DFT results

crystal; space group; method; mixing enthalpy with respect to I-42d CdHgS2 and I-42d CdHgTe2 [meV/atom]
HgCdTeS; #9; DFT-PBEsol; 16.08